Simulation summary

1. AgBa2Sb (R3m, rhombohedral): LDA elastic Debye temperature 135.7 K
2. AuBaZn2 (R-3m, rhombohedral): PBEsol elastic Debye temperature 165.2 K